Task: estimate the HSE06-D3(BJ)//r2SCAN+rVV10 result for the reaction N-H* + HfCp(NMe2)3 → N-Hf(C5H5)(NMe2)2* + HNMe2 (HfCp(NMe2)3 = (cyclopentadienyl)tris(dimethylamido)hafnium) at a full inhibitor layer of acetic acid (bound by AcOH + NH2* → C2H3O2* + NH3; 4.3 per nm²) on amorphous Si3N4 with 4.3 NH2 and 4.3 NH per nm² (1.16 nm² cell) (remark: not checked against measurements; a spectator ligand has slipped on or left its metal; its edge-sharing tetrahedra may be unusually reactive; one patch of a glass that a learned potential made; the slab has a lower form).
Answer: E(adsorbed products) − E(separated reactants) 1.41 eV

Q: What does r2SCAN+rVV10//rev-vdW-DF2 give for the reaction Al(CH3CH(CH2)CH3)3* + TiCpCl3* → Al(CH3CH(CH2)CH3)3Cl* + TiCpCl2* on Al-terminated Al3Ti(110) (remark: this method puts whole depositions too far uphill; may include the slab's own magnetism)?
A: The reaction energy with each species adsorbed separately is -0.91 eV.

Task: estimate the HSE06-D3(BJ)//r2SCAN+rVV10 result for the ligand transfer Cl* + Sn(acac)2 → acac* + SnCl(acac), which hands acac to a top Hf atom (originally bonded to 4 O and 3 Cl) on chlorine-terminated m-HfO2(-111) with a Cl surface density of 9.2 nm⁻² (A = 1.31 nm² per surface cell) (remark: not checked against measurements; a far lower form of the product probably exists; includes the strain of a crowded layer).
Answer: reaction energy from the separated reactants to the separated products -0.29 eV, energy of the adsorbed products relative to the separated reactants, before desorption -1.18 eV and E_des(product) 0.88 eV

Task: estimate the r2SCAN+rVV10 result for the reaction SiHCl(g) → SiHCl* (addition to dangling bonds; one Si atom bonds to the bare site) at a bare Si atom at a step's edge on otherwise H-passivated 4H-SiC(000-1) surface with bilayer-high steps (H on an adjacent Si, 2.62 nm² surface cell) (remark: not checked against measurements).
Answer: reaction energy relative to the separated reactants -2.38 eV

Q: What does RPBE//rev-vdW-DF2 give for the reaction Ru(cyclo[CH2CHCHCHCHCH])(CO)3* → Ru(CO)3* + cyclo[CH2CHCHCHCHCH]* on Ru(10-11) (remark: this method puts whole depositions too far uphill; a ligand is bound by another atom than usual)?
A: The reaction energy with each species adsorbed separately is -0.52 eV.

Task: estimate the RPBE//rev-vdW-DF2 result for the reaction Rh(C2H4)(Cp)* → Rh(Cp)* + C2H4* on Rh(211) (remark: this method puts whole depositions too far uphill).
Answer: reaction energy with each species adsorbed separately -0.93 eV

Task: estimate the RPBE//rev-vdW-DF2 result for the reaction Sc(CH3)Br2* + H* → ScBr2* + CH4* on Al/Sc-terminated Al3Sc(111) (remark: this method puts whole depositions too far uphill).
Answer: reaction energy with each species adsorbed separately -0.22 eV

Task: estimate the rev-vdW-DF2//r2SCAN+rVV10 result for the reaction Ru(chd)(CO)3 → Ru(chd)(CO)2* + CO (Ru(chd)(CO)3 = tricarbonyl(1,3-cyclohexadiene)ruthenium) on Cu2O(100) with 5.6 bridging OH per nm² (a model of copper's native oxide) (1.43 nm² cell) (remark: not checked against measurements).
Answer: E(adsorbed products) − E(separated reactants) 0.34 eV, reaction energy from the separated reactants to the separated products 0.96 eV, overall reaction energy, separated reactants to separated products (annealed surface) 0.77 eV and energy of desorption of the volatile product 0.62 eV